When the reaction CH3OH* → CH3O* + H* on Mo(110) precovered with 10.7 F per nm² (1.12 nm² cell) is calculated with harmonic transition-state theory on RPBE//rev-vdW-DF2 (remark: the layer has a lower arrangement that the search missed; the barrier may be too high, as the path starts above the reactants' lowest state; counts from the reactant's rearranged layer; the top may be too high, as its layer is in a higher form than the reactant's; any barrier to entering the layer is left out), the log10 of the probability of reaction per impinging gas molecule at 300 °C, provided the layer does not block it is -11.0.